Simulation summary

1. α-cristobalite SiO2(101) with 4.9 single silanols per nm², band of the O-H stretch of OH bonded to Al (one mode per cell) at the reacting site after the step Al-O-H* + Hf(NMe2)4 → Al-O-Hf(NMe2)3* + HNMe2 (earlier: AlMe3 monomer binds at O-H and loses Me as CH4, then H2O replaces the grafted group's Me with OH, releasing CH4 (twice)), 1.6 nm² cell: r2SCAN+rVV10 (remark: such values missed their lab check in r2SCAN+rVV10; the product may have lower forms) harmonic wavenumber 3880 cm-1, anharmonic wavenumber (Morse estimate) 3695 cm-1, harmonic wavenumber with D in place of H 2826 cm-1